Simulation summary

## crystalline NbPd on amorphous ZrO2 with 7 O/nm² between them
r2SCAN with HSE06 band edges results
remark: a learned potential made the glass; doubtful
p-type barrier height: 3.799 eV

## MnAl (001) grown on ScAl₃N₄ (010) [wurtzite (11-20)]
r2SCAN+rVV10 results
remark: this method failed a lab check: work of separation
work of separation per unit area: 1.86 J/m²

## CsCl (110)/Sb₂Se₃ (100) stack
r2SCAN+rVV10 with HSE06 band edges results
VBO (CsCl − Sb₂Se₃): -1.75 eV
CBO (CsCl − Sb₂Se₃): 3.50 eV

## ZnSnSb₂ (100) grown on InAs (100), lattice match 3
r2SCAN+rVV10 results
shortest interatomic distance across the interface: 2.47 Å